Simulation summary

According to RPBE, Sb at the Σ11 (332)[1-10] symmetric tilt grain boundary in bcc Mo (one solute atom per 0.93 nm²) (remark: the same calculation in r2SCAN missed its lab check) has an E_seg at the most favorable segregation site, relative to a substitutional site in bulk Mo (negative if bound) of -0.83 eV.